Calculated properties

[harmonic transition-state theory on r2SCAN+rVV10//rev-vdW-DF2] reaction Al(CH3CH(CH2)CH3)(Cp)* → Al(CH3CH(CH2)CH3)* + (Cp)* on Al/Cu-terminated θ-CuAl2(101) (remark: the same calculation in rev-vdW-DF2 missed its lab check on barriers): log10 of the rate constant of the forward reaction in s⁻¹ at 200 °C = 9.2, log10 of the rate constant of the forward reaction in s⁻¹ at 300 °C = 9.8, log10 of the rate constant of the forward reaction in s⁻¹ at 400 °C = 10.2, 300 °C reverse rate constant per site at unit coverages, log10(k/s⁻¹) = 7.8